| Compound | Space group | System | Theory | Remark | Principal ¹¹B hyperfine value (smallest in size) [MHz] | Principal ¹¹B hyperfine value (middle in size) [MHz] | Principal ¹¹B hyperfine value (largest in size) [MHz] | Core-polarization part of the isotropic ¹¹B hyperfine coupling [MHz] |
|---|---|---|---|---|---|---|---|---|
| h-boron nitride | No. 194 | complex of a B antisite on the N site and a N antisite on the B site (BN–NB), at the measured lattice, charge -1, spin 1/2, about C1 symmetry, nucleus: B with 3 N at 1.41 to 1.43 Å, 2.37 Å from the atom with the most spin | HSE06 | this charge is never the stable one; in a test radical the isotropic part was over 25% off the all-electron value | -0.23 | 1.34 | 6.72 | -3.85 |